DFT results

rVV10 gives a neutral vacant H site (site 3 of 4) in triclinic AgCN4H4 [P-1, no. 2] (40-atom simulation cell) (remark: doubtful: differences from other cells or methods may come from unequal k-meshes, smearings or other settings) a largest single-site spin moment (m_max) of 0.188 Bohr magnetons.
PBE0 predicts that Ni-site W in 2H-BaNiO3 (substituted fraction x = 1/6) has a computed largest energy gap near the Fermi level of 3.259 eV, a computed HOMO-LUMO energy gap ΔEHL of 3.259 eV, a total magnetization of the cell of 2 Bohr magnetons and a largest single-site spin moment (m_max) of 0.848 Bohr magnetons.
HSE predicts that the (11-20) rhombohedral CdMgSeTe surface [R3m, no. 160] (slab thickness = 4.4 Å) has an ionisation energy of 6.4 eV.
r²SCAN predicts that the (1 1 0) tetragonal AlMnPt2 surface [P4/mmm, no. 123] (slab thickness = 12.1 Å) (remark: not the ground state) has a work function Φ of 4.7 eV.
r²SCAN gives Si-site Ga in tetragonal RhSi2Ti2 [P4/mbm, no. 127] (substituted fraction x = 1/12) a lattice parameter along the a axis of 6.129 Å, a unit cell dimension c of 3.889 Å, a mean dopant–neighbour distance over the 9 closest atoms of 2.596 Å and a volumetric strain based on volume per atom of 0.601 %.
GGA-PBEsol gives the (110) surface of Mg2SeTe [P4/mmm] (8.6 Å film) an E_surf of 0.3 J m⁻².
r2SCAN+rVV10 predicts that the (0001) hexagonal Ir3Rh surface [P6_3/mmc, no. 194] (slab thickness = 11.0 Å) (remark: doubtful: it includes the strain energy of another functional's geometry) has an E_surf of 2.9 J m⁻².
DFT-LDA gives the (11-20) hexagonal C2GaZnZr4 surface [P-6m2, no. 187] (slab thickness = 4.9 Å) a work function Φ of 3.6 eV.
PET-OMAD-S (machine-learned potential) predicts that the (11-20) surface of Pb2O3 [R-3] (5.8 Å film) has an E_surf of 0.6 J m⁻².
r²SCAN gives the (1 1 0) orthorhombic Ge2YZn2 surface [Cmcm, no. 63] (slab thickness = 7.8 Å) a D(E) averaged from about 0.2 eV below to about 0.2 eV above EF of 0.397 states/eV per atom.
r2SCAN+rVV10 gives a neutral vacant S site in hexagonal SSeW [P-6m2, no. 187] (24-atom simulation cell) an average displacement of first-nearest-neighbor atoms away from the defect site of -0.037 Å and a maximum atomic displacement in the host lattice of 0.040 Å.
r²SCAN predicts that CdHg5Te6 [P31m] has an E_form of -0.2 eV per atom.